According to HSE06+D3, Ga₁₆W₂O₂₄Se₃S (space group Cm, no. 8) has a calculated band gap Eg of 2.15 eV.